praseodymium dihydride (#225) / r2SCAN (remark: 4f moments left out) / net spin moment: 0.00 μ_B/atom
N7 Sc6 Zr2 (#225) / r2SCAN / net spin moment: 0.00 μ_B/atom
C4 O1 Sc1 Zr4 (#160) / r2SCAN / net spin moment: 0.00 μ_B/atom
As3 Si1 Ta4 (#25) / r2SCAN+rVV10 / net spin moment: 0.00 μ_B/atom